DFT results

Crystal, Space group, Case, Theory, Remark, Ionization potential [eV]
tetragonal palladium platinum sulfide (Pd3PtS4), #84, "(101) facet, top layer Pd, then 2 S, from the bulk band edges", HSE, -, 6.0
tetragonal As2O5(100) surface, #92, "top layer 2 O, then As, from the bulk band edges", HSE, -, 10.8
orthorhombic vanadium fluoride (VF5), #62, "(001) facet, top layer F, then F and 2 F, from the bulk band edges", r2SCAN+rVV10, -, 10.6
orthorhombic strontium magnesium nickel fluoride (SrMg2NiF8), #65, "(010) facet, top layer F, then F and SrMg2NiF4, from the bulk band edges", HSE, -, 8.5
tetragonal barium strontium titanium oxide (Ba7SrTi8O24), #107, "(110) facet, top layer a half layer of O, then Ba3SrTi4O4, from the bulk band edges", r²SCAN, -, 6.2
monoclinic silver phosphide (Ag3P11), #8, "(11-1) facet, top layer a half layer of Ag, then AgP, from the bulk band edges", HSE, -, 5.1
C-type Er2Si2O7(010) surface, -, "top layer Er, then 2 O, from the bulk band edges", r²SCAN, 4f levels left out, 5.7
Na2TiCl4, Pbam, "(010) surface, ending in Cl over Na, from the bulk band edges", r2SCAN+U, -, 4.3
rhombohedral Ca3GeN3(0001) surface, #148, "top layer 3 Ca, then GeN3, from the bulk band edges", HSE, -, 2.5
tetragonal Zn2SnSiAs4(101) surface, #82, "top layer Zn, then As, from the bulk band edges", HSE, -, 5.2
hexagonal BaGeSi3O9(11-20) surface, #188, "top layer a half layer of Si2O6, then Si, from the bulk band edges", HSE, -, 9.4
monoclinic barium nickel sulfide (BaNi2S4), #11, "(100) facet, top layer Ba, then 2 S, from the bulk band edges", HSE, -, 4.6